Computed values

WZrS2Se2 (No. 156), under biaxial strain of -0.8% in the (0001) plane / LDA / density of states within about 0.2 eV of the Fermi level: 0.261 states/eV per atom
CsRb3As4H4 (No. 1) / PBEsol (remark: doubtful: it relaxed to a cell whose proportions differ from the given one's by over 8%) / hole mass (harmonic mean over directions): 0.429 m_e / shear modulus (Hill average): 7.06 GPa / Young's modulus (Hill average): 17.85 GPa / highest zone-centre vibration of the computed cell: 1937 cm⁻¹ / energy of mixing from CsAsH and RbAsH in the C2/m structure: 3.216 meV/atom / Poisson's ratio (Hill average): 0.264
chalcopyrite AgInSe2 (I-42d), -3% uniaxial strain along [110] / HSE06 / lowest optical phonon at the zone centre (negative if imaginary): 29.62 cm⁻¹
Ti3Pt3Ge2Si (No. 119) / PBEsol / elastic Debye temperature: 340.4 K